MS-B86bl predicts that HfSn₃O₈ (P422) has an onset of strong absorption (10 per μm) of 3.344 eV, a reflectance at 589 nm of 17.16 %, a refractive index at 589 nm of 2.412, an extinction coefficient at 589 nm of 0.070, a refractive index at 193 nm of 2.225 and an extinction coefficient at 193 nm of 0.702.
PET-OMat-S (machine-learned potential) gives HfPd₈ (I4/mmm) (+1% uniaxial deformation along [001]) an energy relative to the unstrained cell of 0.373 meV/atom and a uniaxial stress, positive in tension of 0.796 GPa.
LAK predicts that Sc₄AlC₂Pb (P6̄m2) has a density of states within about 0.2 eV of the Fermi level of 0.220 states/eV per atom.
PBEsol gives CaPtP (Pmc2₁) a formation energy of -1.17 eV per atom.
HSE06 predicts that Cd₃GeS₃Te (Amm2) (-1.5% biaxial strain parallel to (001)) has a calculated band gap of 1.52 eV.
SevenNet-0 (machine-learned potential) predicts that PbLaN (P4/nmm) has a formation energy of -0.79 eV per atom.
PBEsol predicts that V₇Pt (I4/mmm) has a volume of 13.1 Å³ per atom.
PBEsol predicts that ScSeS (P1̄) (remark: without LO-TO splitting) has a highest zone-center phonon frequency of 322 cm⁻¹.
MACE-MPA-0 (machine-learned potential) gives LiCd2GaTe4 (I-4) a bulk modulus of 29 GPa.
r2SCAN gives Na₂ZnTiTe₄ (I4̄) a volume of 35.0 Å³ per atom.
PBEsol gives LaPtIn₄Ga₂ (P4/mmm) a density of states within about 0.2 eV of the Fermi level of 0.294 states/eV per atom.
revPBE0 predicts that Al4InP2Sb3 (Imm2) (-0.75% uniaxial strain along [001]) has a calculated band gap of 2.14 eV.
MEAM (force field) predicts that D022 VPt₃ (I4/mmm) (-1% uniaxial deformation along [001]) has an energy relative to the unstrained cell of 1.504 meV/atom and a uniaxial stress, positive in tension of -3.477 GPa.
PET-OMat-S (machine-learned potential) gives Mn5Co6Ge (Immm) (-1% uniaxial strain along [001]) a volume of 11.5 Å³ per atom.
WC gives PtAg₃ (P6₃/mmc) (relaxed from P63/mmc) (remark: doubtful: it includes the strain energy of another functional's geometry) an energy relative to the I4/mmm structure of 158.8 meV/atom.
r2SCAN predicts that Pd₂CuSn (P4/mmm) (at 2 gigapascals) has a lattice constant a of 3.993 Å, a lattice constant c of 3.802 Å, a density of 10.82 g/cm³, a mean distance to the nearest neighbour of 2.757 Å, a shortest distance from Pd to its first shell of neighbours of 2.757 Å and a longest distance from Pd to its first shell of neighbours of 2.824 Å. In the lab, Pd2CuSn (cabriite, Pmmm) at ambient pressure shows a density of 10.73 g/cm³ (X-ray density).
RPA@r2SCAN predicts that Ti₂TaIr (P4/mmm) has an energy relative to the Ama2 structure of 45.50 meV/atom.
revPBE0 gives Y2SiCrO8 (I-4) an onset of strong absorption (10 per μm) of 2.910 eV, a reflectance at 589 nm of 15.48 %, a refractive index at 589 nm of 2.297, an extinction coefficient at 589 nm of 0.000, a refractive index at 193 nm of 1.786 and an extinction coefficient at 193 nm of 0.540.
r2SCAN+D3(BJ) predicts that C₆H₆INO (P2₁) (at 1.5 gigapascals) (remark: doubtful: the cell isn't fully relaxed) has a volume of 10.4 Å³ per atom.
r2SCAN+rVV10 gives CrF₆ (R3̄) (at 2 gigapascals) a lattice constant a of 4.581 Å, a lattice constant c of 12.60 Å, a density of 3.611 g/cm³, a mean distance to the nearest neighbour of 1.736 Å, a shortest distance from Cr to its first shell of neighbours of 1.736 Å and a longest distance from Cr to its first shell of neighbours of 1.736 Å.
HSE06 gives Ta₂Co₃Cu (R3̄m) a calculated band gap of 0.00 eV.
HSE06 predicts that CaNi₃SiGe₃O₁₂ (R3̄) has a formation energy of -1.87 eV per atom.
HSE06 gives SiZr₃O₈ (P4̄m2) a calculated band gap of 3.22 eV.
LDA predicts that Ga₂Al₄P₃As₃ (Pm) (remark: doubtful: it includes the strain energy of another functional's geometry) has a formation energy of -0.47 eV per atom.
rev-vdW-DF2 gives Fe₁₃CoIr₂ (P4/mmm) a density of states within about 0.4 eV of the Fermi level of 0.928 states/eV per atom, a spin polarisation near the Fermi level of 5.03 % and a largest spin moment on one atom of 2.460 μB.
r2SCAN predicts that CaAu₂Al (P6₃/mmc) has a density of states within about 0.2 eV of the Fermi level of 0.333 states/eV per atom.
LDA gives VIrCoNi (Pmmm) (remark: without LO-TO splitting) a highest zone-center phonon frequency of 262 cm⁻¹.
r2SCAN gives SnTi₃C₂Se₂ (P3m1) (at 6 gigapascals) a change in volume of -6.072 %.
DD-RSH-CAM predicts that C₉H₆CrO₃ (P2₁/m) (at 1 gigapascals) has a calculated smallest direct gap of 6.026 eV.
r2SCAN+SOC predicts that UAs (P63/mmc) (started as NiAs type) has a calculated band gap of 0.00 eV. Experiment gives UAs (Fm-3m) a band gap of 0 eV (a metal, no gap).
MACE-MPA-0 (machine-learned potential) gives InYAl2N4 (P3m1) a lowest optical phonon at the zone centre (negative if imaginary) of 51.48 cm⁻¹.
LDA predicts that MgAu₂Ga (Fm3̄m) (+0.8% biaxial strain parallel to (001)) has a density of states within about 0.2 eV of the Fermi level of 0.299 states/eV per atom and a mean Fermi velocity of 10.38 10⁵ m/s.